When CaAg2Cu4 [I4/mmm] is calculated with LDA, the density of states within about 0.2 eV of the Fermi level is 0.349 states/eV per atom. When CuMgRhSc [F-43m] is calculated with r²SCAN, the density of states within about 0.2 eV of the Fermi level is 0.603 states/eV per atom, the mean Fermi velocity is 5.115 10⁵ m/s, the Drude plasma energy (mean over directions) is 5.746 eV and the resistivity times mean free path, ρλ (mean over directions) is 8.916 10⁻¹⁶ Ω m².